amorphous Ga-Zn oxide (Ga:Zn = 2:1), H atom (neighbours Zn at 1.73 Å (which has 3 O), Ga at 1.76 Å (4 O); nearest O at 2.48 and 2.51 Å) at an O vacancy with one H 2.8 Å away (charge -1; as H on metal; the missing O was bonded to 2 Ga and 1 Zn; the metals nearest to the vacant site are Ga at 1.5 Å, Ga at 1.5 Å, Zn at 2.6 Å, Ga at 3.5 Å and Zn at 3.5 Å) | HSE06 on r²SCAN geometries (remark: such values missed their lab check, which had only other elements; a learned potential made the glass; metals trap two of the electrons) | C_Q(²H) -0.036 MHz | quadrupole asymmetry parameter η 0.80
complex of hydrogen with silicon-site boron close to where Si₃N₄ meets (001)-oriented Si, depth in Si = 3.8 Å, relative to interface 1 | HSE06 (remark: one site in one model) | net spin moment, q = 0 0.00 μB